Simulation summary

RhTlFr2F6 (No. 225), lead-for-thallium substitution (Pb(Tl)), substitution level 1/4; GGA-PBEsol (remark: doubtful); substitution energy E_sub: 0.76 eV
brownmillerite Al2Ca2O5, gallium-for-aluminum substitution (Ga(Al)) (6-fold site), substitution level 1/8; GGA-PBEsol; substitution energy E_sub: 3.03 eV